Calculated properties

At the Meep, on r2SCAN level, orthorhombic Mn5Ga3 (Cmmm) shows a wire-grid polarisation extinction ratio for 248 nm light of 27.6 dB and a wire-grid polarizer transmittance at 248 nm of 47 %.
At the Boltzmann equation in r2SCAN level, LiLa2SbO6 (P21/c) shows an off-diagonal share of the lattice thermal conductivity at 300 K from r2SCAN Boltzmann transport of 13.79 %, a lattice thermal conductivity anisotropy ratio κ_max/κ_min at 300 K (BTE, r2SCAN) of 1.50, a κ_lat along the lowest-conductivity axis (T = 300 K, BTE, r²SCAN) of 2.05 W/(m·K), a mean ratio of phonon line width to phonon frequency at 300 K (DFT-BTE, r2SCAN) of 3.74 % and a mean phonon thermal conductivity at 300 K calculated with the r2SCAN functional of 2.6 W/(m·K).
At the AMSET without the carriers' screening of phonons (r2SCAN's bands fitted to HSE06's, without spin-orbit coupling) level, orthorhombic Hg2ZnS3 (Cmc21) (temperature: 300, bands: hse06, carriers: electrons, doping: 18) shows an electron mobility at 300 K (AMSET) of 310 cm²/Vs, a μe (AMSET, 300 K, second-best axis) of 319 cm²/Vs, a ratio of POP to total scattering rate for electrons in the pristine crystal at T = 300 K of 96 %, a Fröhlich scattering rate for electrons in the pristine material at 300 K of 43.0 per ps, a carrier mobility at 300 K for n-type doping of 10¹⁸ cm⁻³, calculated with AMSET of 245 cm²/Vs and an n-type electrical conductivity σ (n = 10¹⁸ cm⁻³, T = 300 K, AMSET) of 39 S/cm.
According to DFT (r2SCAN), L11 NiCu has a ratio of the two largest principal plasma energies (smaller/larger) of 1, a solar absorptance of a flat surface of 32 %, a daylight transmittance at a film thickness of 200 nm of 0.00 %, a plasmonic FOM (−Re ε/Im ε) at 555 nm of 0.59, a R(555 nm) of 64 % and a 555 nm reflectivity contrast between light polarizations of 4 points.